compound  symmetry  system  method  remark  surface energy [J/m²]
Ag2Al(010) slab  Cm  8.7 Å thick film  HSE06  doubtful: it includes the strain energy of another functional's geometry  0.96
MnFe3Co2  Cmmm  (100) surface, 7.9 Å film  vdW-DF-cx  doubtful: it includes the strain energy of another functional's geometry  3.21
VWSn(101) slab  I4/mmm  9.4 Å thick film  AM05  doubtful: it includes the strain energy of another functional's geometry  2.35
La2Ni2Zn(100) slab  Immm  8.6 Å thick film  MS1  doubtful: it includes the strain energy of another functional's geometry  1.03
Ti2TaAl9(100) slab  C2/m  20.5 Å thick film  optB88-vdW  doubtful: it includes the strain energy of another functional's geometry  1.59
NiAl5(110) slab  P4/mmm  9.9 Å thick film  LDA  doubtful: it includes the strain energy of another functional's geometry  1.30
Sc6Sn2Si(10-10) slab  P-62m  19.9 Å thick film  r2SCAN+SOC  doubtful: it includes the strain energy of another functional's geometry  1.37
Fe4Co3(0001) slab  R-3m  11.3 Å thick film  PBEsol  -  2.81